First-principles data

## adsorbate-free Si(001)-(2x1), band of the symmetric Ge-H stretch of GeH2 bonded to two Ge (one mode per cell) at the reacting site after the step Ge2H6(g) → Ge2H5* + H* (at the two atoms of one dimer (bare Si and bare Ge)), slab model with a cell area of 2.4 nm²
r2SCAN+rVV10 results
remark: the product may have lower forms
mean length of the stretching bonds: 1.533 Å
Cartesian force constant between the bond's two atoms (along the bond): 15.6 eV/Å²